DFT results

rev-vdW-DF2 with HSE06 band edges gives B on Se's site in Zn4SeS3 (P-43m) (an ordered alloy, with the pure elements as reservoirs) (remark: not checked against measurements) a ΔHf (EF = E_VBM + Eg/2) of 5.33 eV and a defect charge state q (EF at midgap) of -1 e.
HSE06 gives Zn_Al in ordered Ga0.75Al0.25P (P-43m, #215) (ordered alloy, elemental reference states for all atomic chemical potentials) (remark: not checked against measurements) a ΔHf (EF = E_VBM + Eg/2) of 0.89 eV, a defect charge state q (EF at midgap) of -1 e and a formation energy at the VBM for charge state -1 of 2.03 eV.